[optB88-vdW] BiF₆Y (space group Fm-3m) (remark: doubtful): effective mass of electrons = 0.94 m_e
[SCAN+rVV10] GaHfInN₄Zn (space group Pm): effective mass of electrons = 0.19 m_e